Calculated properties

At the DFT (PBEsol) level, a (100) slab of Zn2MnCa (space group P4/nmm) (4.0 Å slab) shows an average nearest-neighbor distance of 2.670 Å, a vertical distance between the film's topmost and bottommost nuclei of 4.222 Å and a minimum nearest-neighbour distance of 2.563 Å.
Measurements on HgTe (F-43m) find an ionisation energy of 5.5 eV (photoelectric threshold). According to DFT (PBEsol), a (110) slab of coloradoite (HgTe) (13.8 Å slab) has an ionization energy of 4.83 eV.
According to DFT (PBE), a (101) slab of Fe2SrAs2 (space group I4/mmm) (11.3 Å slab) (remark: doubtful) has an average nearest-neighbor distance of 2.485 Å, a vertical distance between the film's topmost and bottommost nuclei of 10.49 Å and a minimum nearest-neighbour distance of 2.310 Å.
At the PET-MAD-S 1.6 (machine-learned potential) level, Rb_Ba in rhombohedral TiBaO3 (space group R3m) (-1.6% (0001) epitaxial strain, dopant fraction 1/7) shows a substitutional energy of 4.06 eV.